With hybrid DFT (HSE06), we obtain for the Pt₃HfMg₂ (101̄0) surface in #164 (film 3.9 angstroms in thickness) a work function of 3.63 eV.
Calculations on a neutral Va(Ti) center (10-fold site) in Co₅Ti₃ in #55 (supercell size: 32 atoms) with r²SCAN+rVV10 (remark: doubtful) yield a density of states within about 0.4 eV of the Fermi level of 0.678 states/eV per atom, a spin polarisation near the Fermi level of -7.23 %, a net spin moment of the cell of 17.82 μB and a largest spin moment on one atom of 2.154 μB.
With hybrid DFT (HSE06), we obtain for a (010) film of ScAlO3 (about 8 Å thick (on the ordered crystal's own axes)) a calculated band gap of 4.88 eV.
With DFT (PBEsol), we obtain for the (0001) surface of Mg2Sc2Ag3 in R-3m (21.3 Å film) a work function of 3.67 eV.
With HSEsol, we obtain for the Ga₂InAsSb₂ (010) surface in #8 (film 4.3 angstroms in thickness) an electron affinity of 3.63 eV.
With DFT (LDA), we obtain for the PtPS (001) surface in #198 (film 11.6 angstroms in thickness) an ionization potential of 5.50 eV.
With DFT (r2SCAN), we obtain for a Pb(Al) center in AlZr₆C₄ in #11 (sublattice concentration 1/4) a density of states within about 0.4 eV of the Fermi level of 0.327 states/eV per atom.
Calculations on CoGe₂ in #12 with r²SCAN+rVV10 yield a formation energy of 0.00 eV/atom.